tetragonal TiTa₃Co₈ (space group #115), on the lattice of TiMo3Co8 / DFT-PBEsol / average DOS within approximately ±0.4 eV of the Fermi level: 1.344 states/eV per atom / spin polarisation near the Fermi level: -9.42 % / largest local magnetic moment (spin contribution): 0.301 μ_B